Q: What does LDA give for Pb_Y in AgF4Y in R-3m, No. 166 (site fraction 1/4) (remark: doubtful: it includes the strain energy of another functional's geometry)?
A: The substitution energy is 7.6 eV.